Simulation summary

Formula & System & Functional & Remark & Result \\
\hline
amorphous InGaO_x (In/Ga = 1/5) & In atom (with a share of the trapped electrons; neighbours O at 2.10, 2.14 and 2.34 Å; H at 2.43 Å; nearest metal Ga at 2.48 Å; 1.84 Å from the defect) at an O vacancy holding one H (charge -1; as H on metal; the missing O was bonded to 1 In and 2 Ga; nearest metals In at 1.8 Å, Ga at 2.0 Å, Ga at 2.2 Å, Ga at 3.3 Å and Ga at 3.5 Å) & r2SCAN meta-GGA & such values missed their lab check, which had only other elements; a learned potential made the glass; metals trap two of the electrons, and in HSE06 such forms are almost never as stable as charge +1 & quadrupole coupling C_Q of ¹¹⁵In -459 MHz; field-gradient asymmetry η 0.60 \\
non-crystalline In–Ga–Zn oxide with [In]:[Ga]:[Zn] = 1:4:1 & In atom (bonded to 5 O at 2.06 to 2.26 Å), defect-free, quenched sample 5 & r2SCAN meta-GGA & such values missed their lab check, which had only other elements; a learned potential made the glass & quadrupole coupling C_Q of ¹¹⁵In 318 MHz; field-gradient asymmetry η 0.42 \\
non-crystalline In–Ga–Zn oxide with [In]:[Ga]:[Zn] = 5:1:6 & In atom (bonded to 6 O; 2.92 Å from the defect) at interstitial H (charge +1; as a hydroxyl; nearest metals Zn at 2.4 Å, Zn at 2.4 Å, In at 2.6 Å, Ga at 2.7 Å and In at 2.9 Å) & LAK on r²SCAN geometries & such values missed their lab check, which had only other elements; a learned potential made the glass; the sign means little, as η is near 1 & quadrupole coupling C_Q of ¹¹⁵In 127 MHz \\
non-crystalline In–Ga–Zn oxide with [In]:[Ga]:[Zn] = 10:1:1 & In atom (bonded to 6 O; 3.90 Å from the defect) at an O vacancy (charge 0; the missing O was bonded to 2 In and 1 Ga; nearest metals Ga at 1.5 Å, In at 1.6 Å, In at 2.3 Å, In at 3.2 Å and In at 3.5 Å) & LAK on r²SCAN geometries & such values missed their lab check, which had only other elements; a learned potential made the glass & quadrupole coupling C_Q of ¹¹⁵In -168 MHz \\